Simulation summary

When CaCu2Sn2 in C2/m (r2SCAN structure, axes b < c < a) is calculated with LAK + Boltzmann transport with a constant mean free path (remark: the same calculation in r2SCAN missed its lab check), the low-field ordinary Hall constant at 295 K, averaged over field directions (positive if hole-like) is 2.31 ×10⁻¹⁰ m³/C.